DFT results

PBEsol gives LaYAl₂O₆ (P3̄m1) an electron band mass of 0.40 m_0.

mBJ predicts that Cs₂NaMnH₆ (P3̄m1) has an electron band mass of 2.62 m_0.